* ScInN2 [R-3m], neutral Sc-on-In antisite, 28-atom cell: DFT-LDA calculated widest band gap in the vicinity of the Fermi level 1.648 eV, calculated energy of the lowest unoccupied state relative to the highest occupied state 1.648 eV
* TiNbO4 [Cmmm]: GGA-PBE (remark: doubtful) density of states N(E) averaged over approximately E_F ± 0.4 eV 0.470 states/eV per atom
* Si6Ge5C [Cm], neutral Si vacancy (site 3 of 4), 36-atom cell, from the pure elements: TPSS (remark: doubtful: it includes the strain energy of another functional's geometry) defect formation enthalpy ΔH_f 1.33 eV
* AlGa2PAs2 [P1]: GFN1-xTB (tight binding) bulk modulus B 44 GPa
* ordered Ga0.75Al0.25As [No. 8], (010) surface plane, 8.2 Å thick: MACE-MPA-0 (machine-learned potential) surface energy γ 0.59 J/m^2
* CrVO2Cl2, 2D form: HSE06 hybrid DFT maximum local spin moment 2.491 μB
* 1T-SnSe2 [P-3m1], sheet, 1 layer: SevenNet-0+D3(BJ) (machine-learned potential) ΔH_f -0.33 eV per atom
* ReMoSe4 [No. 8], 2D form, number of layers: 2: rev-vdW-DF2 density of states N(E) averaged over approximately E_F ± 0.2 eV 0.426 states/eV per atom
* BeZnSTe [Cm]: PET-OMat-S (machine-learned potential) frequency of the lowest Γ-point optical mode (negative values denote imaginary frequencies) 52.02 cm-1
* ordered Sc0.25In0.75N [No. 123], neutral In_Sc center, referenced to the elemental phases, 32 atoms per supercell, biaxial ε_∥ = -3% in (001): revPBE (remark: doubtful: it includes the strain energy of another functional's geometry) defect formation enthalpy ΔH_f 4.17 eV
* ordered HfSe0.75S1.25, 2D form: GGA-PBE ionization potential 5.83 eV
* ordered Mg0.2Zn0.8S, thin film exposing the (11-20) face, around 8 Å in thickness, indices relative to the ordered structure's axes, outermost S exchanged for Te: r2SCAN meta-GGA electron affinity (EA) 3.10 eV